Calculated properties

crystal & symmetry & functional & result \\
\hline
Ag₇TaS₆ & Pc & DFT (r2SCAN) & nearest neighbours (Ta–S) 2.29 Å; nearest neighbours (Ag–S) 2.44 Å \\
CsPb₂InCl₈ & P1̄ & r2SCAN+rVV10 & nearest neighbours (In–Cl) 2.48 Å; nearest neighbours (Pb–Cl) 2.74 Å; nearest neighbours (Cs–Cl) 3.49 Å \\
Fr₂Li₂HfPo₄ & C222 & r2SCAN+rVV10 & nearest neighbours (Hf–Po) 2.80 Å; nearest neighbours (Li–Po) 2.88 Å; nearest neighbours (Fr–Po) 4.07 Å \\
Pt₃Ge₄ & C2/m & DFT (r2SCAN) & nearest neighbours (Pt–Ge) 2.45 Å \\
CoCu₇ & Fm3̄m & DFT (r2SCAN) & nearest neighbours (Co–Cu) 2.53 Å; nearest neighbours (Cu–Cu) 2.53 Å \\
LaFe₂C₃ & Cmcm & DFT (r2SCAN) & nearest neighbours (C–C) 1.38 Å; nearest neighbours (Fe–C) 1.89 Å; nearest neighbours (La–C) 2.83 Å \\
Sc₃TaFe₈ & P3m1 & DFT (r2SCAN) & nearest neighbours (Fe–Fe) 2.45 Å; nearest neighbours (Ta–Fe) 2.86 Å; nearest neighbours (Sc–Fe) 2.87 Å \\
MgZr₅Sb₃ & P6₃/mcm & DFT (r2SCAN) & nearest neighbours (Mg–Zr) 2.88 Å; nearest neighbours (Zr–Sb) 2.95 Å; nearest neighbours (Zr–Zr) 2.96 Å \\
CuCoMnTe₃ & P2₁/m & r2SCAN+rVV10 & nearest neighbours (Co–Co) 2.51 Å; nearest neighbours (Co–Te) 2.52 Å; nearest neighbours (Cu–Te) 2.58 Å; nearest neighbours (Mn–Te) 2.68 Å \\
Y₂ScZn & P4mm & DFT (r2SCAN) & nearest neighbours (Sc–Zn) 2.88 Å; nearest neighbours (Y–Zn) 3.12 Å; nearest neighbours (Y–Sc) 3.39 Å \\
C₁₃H₉ClN₂O₂ & P2₁ & r2SCAN+rVV10 & nearest neighbours (H–O) 0.99 Å; nearest neighbours (C–H) 1.08 Å; nearest neighbours (C–O) 1.23 Å; nearest neighbours (N–N) 1.26 Å; nearest neighbours (C–C) 1.37 Å; nearest neighbours (C–Cl) 1.74 Å \\
K₃LaGe₂O₇ & P6₃/mmc & DFT (r2SCAN) & nearest neighbours (Ge–O) 1.74 Å; nearest neighbours (La–O) 2.38 Å; nearest neighbours (K–O) 2.97 Å \\
AuVTe₄ & P2₁/c & r2SCAN+rVV10 & nearest neighbours (V–Te) 2.72 Å; nearest neighbours (Au–Te) 2.88 Å \\
CoPd2Al2 & Cmmm & DFT (r2SCAN) & nearest neighbours (Co–Al) 2.47 Å; nearest neighbours (Pd–Al) 2.54 Å \\
Hf2Mn & Cmcm & DFT (r2SCAN) & nearest neighbours (Hf–Mn) 2.86 Å; nearest neighbours (Hf–Hf) 3.02 Å \\
CsMgFe₂I₈ & P1 & r2SCAN+U+rVV10 & nearest neighbours (Fe–I) 2.53 Å; nearest neighbours (Mg–I) 2.81 Å; nearest neighbours (Cs–I) 4.05 Å \\
CsAsCl6 & C2/c & r2SCAN+rVV10 & nearest neighbours (As–Cl) 2.26 Å; nearest neighbours (Cs–Cl) 3.53 Å \\
Hf₂RhGa₂ & P4/mbm & DFT (r2SCAN) & nearest neighbours (Ga–Ga) 2.48 Å; nearest neighbours (Rh–Ga) 2.55 Å; nearest neighbours (Hf–Ga) 2.69 Å \\
Mn₄Fe₂Sb₃ & P4̄m2 & DFT (r2SCAN) & nearest neighbours (Fe–Sb) 2.70 Å; nearest neighbours (Mn–Sb) 2.74 Å \\
Y6FeGa2 & P-62m & DFT (r2SCAN) & nearest neighbours (Y–Fe) 2.95 Å; nearest neighbours (Y–Ga) 2.98 Å \\
Mn₄AlSnC₂ & P6̄m2 & DFT (r2SCAN) & nearest neighbours (Mn–C) 2.00 Å; nearest neighbours (Mn–Al) 2.70 Å; nearest neighbours (Mn–Sn) 2.89 Å \\
LiCa₃PtO₆ & R3̄c & DFT (r2SCAN) & nearest neighbours (Pt–O) 1.98 Å; nearest neighbours (Li–O) 2.22 Å; nearest neighbours (Ca–O) 2.31 Å \\
TiV5Ir2 & P-4m2 & DFT (r2SCAN) & nearest neighbours (V–V) 2.38 Å; nearest neighbours (Ti–V) 2.40 Å; nearest neighbours (V–Ir) 2.67 Å \\
MnFe₂CuN & P4/mmm & DFT (r2SCAN) & nearest neighbours (Fe–N) 1.88 Å; nearest neighbours (Mn–N) 1.99 Å; nearest neighbours (Mn–Cu) 2.66 Å \\